We ran r²SCAN on monoclinic MnZnF4(010) (P21/c) (9.6 Å film) (remark: not the ground state) and found that its ionization potential (IP) is 6.26 eV.